Calculations on a Ga atom (bonded to 4 O; 2.17 Å from the defect) at an O vacancy (charge +2; the missing O was bonded to 1 Ga and 2 Zn; nearest metals Zn at 1.9 Å, Ga at 2.2 Å, Zn at 2.6 Å, Ga at 3.2 Å and Ga at 3.9 Å) in amorphous Ga-Zn oxide (Ga:Zn = 1:2) with r2SCAN (remark: not checked against measurements; a learned potential made the glass; includes a lasting rearrangement of the glass; without the cell's charged background, about 0.2 eV higher per unit of positive charge; with the core hole its sign may differ) yield an initial-state Ga 1s core-level shift (CLS) from the mean Ga binding energy in the defect-free film of 0.56 eV and a defect-induced initial-state shift in the Ga 1s binding energy of the same atom of 0.64 eV.

Calculations on a Ga atom (bonded to 4 O; 3.97 Å from the defect) at an O vacancy (charge +2; the missing O was bonded to 3 Ga; nearest metals Ga at 1.4 Å, Ga at 2.2 Å, Ga at 2.4 Å, Ga at 3.4 Å and Ga at 3.5 Å) in amorphous In-Ga mixed oxide with a molar In-to-Ga ratio of 1:5 with r2SCAN (remark: not checked against measurements; a learned potential made the glass; the structure isn't a minimum in HSE06; includes a lasting rearrangement of the glass; without the cell's charged background, about 0.2 eV higher per unit of positive charge; with the core hole its sign may differ) yield an initial-state Ga 1s core-level shift (CLS) from the mean Ga binding energy in the defect-free film of 0.10 eV and a defect-induced initial-state shift in the Ga 1s binding energy of the same atom of -0.08 eV.

Calculations on a Ga atom (bonded to 5 O; 3.75 Å from the defect) at an O vacancy with one H 4.3 Å away (charge -1; as H on metal; the missing O was bonded to 1 In and 2 Ga; the metals nearest to the vacant site are Ga at 1.6 Å, Ga at 1.7 Å, In at 1.8 Å, Ga at 2.7 Å and Ga at 4.2 Å) in amorphous In-Ga mixed oxide with a molar In-to-Ga ratio of 1:1 with r2SCAN (remark: not checked against measurements; a learned potential made the glass; metals trap two of the electrons, and in HSE06 such forms are almost never as stable as charge +1; without the cell's charged background, about 0.2 eV higher per unit of positive charge; with the core hole its sign may differ) yield an initial-state Ga 1s core-level shift (CLS) from the mean Ga binding energy in the defect-free film of -0.03 eV and a defect-induced initial-state shift in the Ga 1s binding energy of the same atom of 0.06 eV.

Calculations on a Ga atom (bonded to 4 O; 3.98 Å from the defect) at interstitial H (charge -1; as H on metal; nearest metals Ga at 1.6 Å, Zn at 1.8 Å, Ga at 2.9 Å, Ga at 3.2 Å and In at 3.4 Å) in amorphous In-Ga-Zn oxide (In:Ga:Zn = 3:2:1) with r2SCAN (remark: not checked against measurements; a learned potential made the glass; usually not the lowest form at this charge; without the cell's charged background, about 0.2 eV higher per unit of positive charge; with the core hole its sign may differ) yield an initial-state Ga 1s core-level shift (CLS) from the mean Ga binding energy in the defect-free film of 0.02 eV and a defect-induced initial-state shift in the Ga 1s binding energy of the same atom of -0.04 eV.

With r2SCAN, we obtain for a Ga atom (bonded to 4 O; 3.32 Å from the defect) at interstitial H (charge +1; as a hydroxyl; nearest metals Ga at 2.3 Å, In at 2.7 Å, Ga at 3.1 Å, In at 3.3 Å and Ga at 3.3 Å) in amorphous In-Ga mixed oxide with a molar In-to-Ga ratio of 1:2 (remark: not checked against measurements; a learned potential made the glass; without the cell's charged background, about 0.2 eV higher per unit of positive charge; with the core hole its sign may differ) an initial-state Ga 1s core-level shift (CLS) from the mean Ga binding energy in the defect-free film of -0.04 eV and a defect-induced initial-state shift in the Ga 1s binding energy of the same atom of 0.06 eV.

With r2SCAN, we obtain for a Ga atom (bonded to 3 O and 1 H; to 4 O without the defect; 1.73 Å from the defect) at an O vacancy holding one H (charge +1; as H on metal; the missing O was bonded to 3 Ga; nearest metals Ga at 1.6 Å, Ga at 1.9 Å, Ga at 3.0 Å, Ga at 3.2 Å and Ga at 3.6 Å) in amorphous Ga-Zn mixed oxide with a molar Ga-to-Zn ratio of 5:1 (remark: not checked against measurements; a learned potential made the glass; includes a lasting rearrangement of the glass; without the cell's charged background, about 0.2 eV higher per unit of positive charge; with the core hole its sign may differ) an initial-state Ga 1s core-level shift (CLS) from the mean Ga binding energy in the defect-free film of 0.97 eV and a defect-induced initial-state shift in the Ga 1s binding energy of the same atom of 0.61 eV.

With r2SCAN, we obtain for a Ga atom (bonded to 4 O; 3.85 Å from the defect) at interstitial H (charge -1; as a hydroxyl; nearest metals Zn at 2.5 Å, Zn at 2.6 Å, Zn at 3.0 Å, Ga at 3.0 Å and Zn at 3.2 Å) in amorphous Ga-Zn oxide (Ga:Zn = 1:1) (remark: not checked against measurements; a learned potential made the glass; metals trap two of the electrons; without the cell's charged background, about 0.2 eV higher per unit of positive charge; with the core hole its sign may differ) an initial-state Ga 1s core-level shift (CLS) from the mean Ga binding energy in the defect-free film of 0.19 eV and a defect-induced initial-state shift in the Ga 1s binding energy of the same atom of -0.02 eV.

Calculations on a Ga atom (bonded to 6 O; 3.72 Å from the defect) at an O vacancy holding one H (charge +1; as H on metal; the missing O was bonded to 4 In; nearest metals In at 2.2 Å, In at 2.2 Å, In at 2.4 Å, In at 2.6 Å and In at 3.6 Å) in amorphous In-Ga mixed oxide with a molar In-to-Ga ratio of 2:1 with r2SCAN (remark: not checked against measurements; a learned potential made the glass; without the cell's charged background, about 0.2 eV higher per unit of positive charge; with the core hole its sign may differ) yield an initial-state Ga 1s core-level shift (CLS) from the mean Ga binding energy in the defect-free film of -0.21 eV and a defect-induced initial-state shift in the Ga 1s binding energy of the same atom of 0.09 eV.